DFT results

A neutral tellurium vacancy (V_Te) (site 3 of 7) in GeBi3SbTe7 (P3m1) (36 atoms per supercell, pure elements as reference) was studied in LDA (remark: doubtful: it includes the strain energy of another functional's geometry), where its E_form equals 1.77 eV.
Al4CuRu (I422) was studied in r2SCAN+rVV10, where its calculated band gap Eg equals 0.00 eV.
Within MACE-MPA-0 (machine-learned potential), InGaScAlO6 (Cm) is found to have a θD from the mean sound velocity of 468.8 K.
A sheet of Bi2Sb2Se3Te3 (Cm) (2 layers) was studied in r2SCAN+D3(BJ) (remark: doubtful), where its electron affinity χ equals 5.17 eV.
Within PET-OMAD-S (machine-learned potential), SiGe(100) surface (Pmma) (9.9 Å thick hydrogen-passivated film) is found to have a surface energy referenced to the bulk and molecular H2 of 0.221 J/m².
SnHfO4 (I41md) was studied in r2SCAN, where its unit-cell parameter a equals 6.779 Å, its lattice parameter c equals 6.429 Å, its mass per unit volume equals 8.122 g/cc, its average nearest-neighbour interatomic distance equals 2.066 Å and its closest atom–atom distance equals 2.065 Å.
Phosphorus on the germanium site (P_Ge) (site 9 of 12) in Ge3C (R3m) (8.33% P substitution) was studied in r2SCAN, where its unit-cell parameter a equals 3.646 Å, its lattice parameter c equals 70.95 Å, its average distance from the dopant site to its 4 nearest neighbors equals 2.058 Å and its relative change in volume per atom equals -1.099 %.
BiSb3SeTe5(010) surface (Cm) (t_film = 4.3 Å) was studied in PBE, where its E_vac − E_VBM equals 5.01 eV.